DFT results

r²SCAN+rVV10 predicts that a cubic Nb3Te(100)/tetragonal TiAlN2(001) [rock salt (100)] junction, lattice match 2 has a work of separation of 2.46 J m⁻², a shortest film–substrate distance of 2.15 Å and an interfacial contact potential of 2.12 eV.
r²SCAN+rVV10 predicts that the 2D heterostructure WTeSe/PtSSe has a binding energy Eb of 16.1 meV/Å^2, a separation between the two sheets of 3.49 Å and an interfacial dipole of -0.0119 eV.
r²SCAN+rVV10 predicts that Pnma LaScO3(001) on I-42d CuInS2(110), fit 2 has a work of separation of 1.08 J m⁻², a shortest film–substrate distance of 2.14 Å and an interfacial dipole of -0.651 eV.
r2SCAN meta-GGA gives a BiPt/amorphous HfO2 gate stack (remark: a learned potential made the glass) a Φm,vac (separated metal slab) of 3.92 eV and an unrelaxed Wad of 0.228 J m⁻².
r²SCAN+rVV10 with HSE06 band edges gives the cubic AlAs(110)/orthorhombic Sr3SiO(001) heterojunction, lattice match 2 a hole barrier from AlAs into Sr3SiO of -1.44 eV and an electron barrier from Sr3SiO into AlAs of -0.140 eV.
HSE06+SOC gives AlP0.5625Sb0.4375/AlAs on GaAs(001) an electron barrier from AlP0.5625Sb0.4375 into AlAs of 0.129 eV, a hole barrier from AlP0.5625Sb0.4375 into AlAs of 0.609 eV, a theoretical band gap Eg of AlP0.5625Sb0.4375 of 1.23 eV and a theoretical band gap Eg of AlAs of 1.97 eV.
HSE06+SOC gives a GaSb0.625As0.375/GaSb0.4375As0.5625 heterostructure, (001) orientation, at the in-plane lattice constant of InP an electron barrier from GaSb0.625As0.375 into GaSb0.4375As0.5625 of -0.108 eV, a hole barrier from GaSb0.625As0.375 into GaSb0.4375As0.5625 of 0.151 eV, a theoretical band gap Eg of GaSb0.625As0.375 of 0.648 eV and a theoretical band gap Eg of GaSb0.4375As0.5625 of 0.690 eV.
r²SCAN+rVV10 predicts that a cubic ScRh3(100)/hexagonal CuScO2(11-20) junction has a shortest film–substrate distance of 2.09 Å and an interfacial dipole of 1.49 eV.
r²SCAN+rVV10 with HSE06 band edges gives P-3m1 SrMg2Bi2(10-11) on P-3m1 CaMg2Sb2(10-11) a hole barrier from SrMg2Bi2 into CaMg2Sb2 of 0.548 eV and an electron barrier from CaMg2Sb2 into SrMg2Bi2 of -0.0622 eV.
r²SCAN+rVV10 predicts that monolayer TiS3 contacted by Sn(100) has a work per unit area to rigidly separate the interface of 0.429 J m⁻², a sheet-to-surface distance of 3.31 Å, a WF of the contact of 4.20 eV and an E_vac(with sheet) − E_vac(without sheet) of 0.770 eV.
r²SCAN+rVV10 with HSE06 band edges gives the cubic NaBr(110)/monoclinic InGa3N4(010) [wurtzite (11-20)] heterojunction a hole barrier from NaBr into InGa3N4 of -1.85 eV and an electron barrier from InGa3N4 into NaBr of 1.30 eV.
r²SCAN+rVV10 with HSE06 band edges gives R-3c FeBO3(10-11) on R-3c Al2O3(01-12), fit 2 a hole barrier from FeBO3 into Al2O3 of 0.691 eV and an electron barrier from Al2O3 into FeBO3 of -3.77 eV.
r2SCAN meta-GGA gives HfTiRu2 [P4/mmm, No. 123] a magnetic moment per atom of 0.0 Bohr magnetons per atom.
r²SCAN+rVV10 predicts that a CuZn(110)/orthorhombic perovskite-structured NaTaO3(001) stack (remark: this method failed a lab check: a work of adhesion's change between two substrates) has a work of separation of 0.790 J m⁻², a Wad (capped at 2γ_metal) of 0.793 J m⁻² and a contact angle θ of 121 degrees.
r²SCAN+rVV10 predicts that a rhombohedral RbLaSe2(0001)/trigonal SrMg2As2(0001) junction has a work of separation of 0.304 J m⁻², a shortest film–substrate distance of 3.01 Å and an interfacial dipole of -2.68 eV.
Measurements on C on HfO2 find a Schottky barrier for electrons of 2.05 eV (graphene contact). Measurements on the interface of C with HfO2 find a valence band offset of 2.6 eV (C's edge is the higher, 120 C ALD film on H-terminated diamond). r²SCAN+rVV10 with HSE06 band edges gives P42/nmc HfO2(100) on Fd-3m C(110), fit 3 a hole barrier from HfO2 into C of -1.84 eV and an electron barrier from C into HfO2 of -0.843 eV.